[vdW-DF2] dicalcium plumbide (Pnma), (100) slab, 14.7 Å film (remark: doubtful: it includes the strain energy of another functional's geometry): surface energy per unit area = 0.49 J m⁻²
[r2SCAN meta-GGA] aluminum orthovanadate (C2/m), (001) slab, 6.0 Å film: surface energy per unit area = 0.59 J m⁻²
[r²SCAN+D3(BJ)] Ti2AlO5 (Cmcm), (001) surface, 19.3 Å film: surface energy per unit area = 1.87 J m⁻²
[HISS] Ti2NbMo3 (Amm2), (010) slab, 4.4 Å film (remark: doubtful: it includes the strain energy of another functional's geometry): surface energy per unit area = 2.76 J m⁻²